Computed values

At the MACE-MPA-0 (machine-learned potential) level, a neutral aluminum monovacancy (14-fold site) in ThFe4Al8 (C2/m) (26-site supercell, all Δμ = 0 relative to the elemental phases) shows a formation energy E_f of 1.92 eV.

At the PBEsol level, MgAl2 (Fd-3m) shows a density of electronic states g(E) within roughly 0.4 eV on either side of the Fermi level of 0.404 states/eV per atom.